With r²SCAN+rVV10, we obtain for a surface Ru atom (bonded to 9 Ru, and to C of the adsorbate; 0.1 Å above the adsorbate-free surface's top heavy atom) beside reacted Mo(C6H6)2 (split into C12H10Mo (on Ru) and 2 × H (on Ru)) on uncovered (0001) face of ruthenium (coverage 0.99 per nm²) (remark: other products may be lower) a minimum Ru–Ru bond length of 2.59 Å, a largest bonded Ru–Ru distance of 2.80 Å and a length of the Ru-C bond to the adsorbed species of 2.50 Å.